With optB88-vdW//r²SCAN+rVV10, we obtain for the reaction O-H* + Hf(OtBu)4 → O-Hf(OtBu)3* + tBuOH (Hf(OtBu)4 = tetrakis(tert-butoxo)hafnium) at a full inhibitor layer of (dimethylamino)trimethylsilane (bound by SiMe3(NMe2) + H* → SiC3H9* + C2H7N; 2.8 per nm²) on a-SiO2 (4.1 OH/nm²) (1.45 nm² of surface per supercell) (remark: not checked against measurements; from a constrained structure, not a true saddle; one patch of a glass that a learned potential made; the slab has a lower form) an apparent barrier (transition state vs. separated reactants) of 0.98 eV and an ETS − EIS, with the adsorbed state as initial state (IS) of 2.19 eV.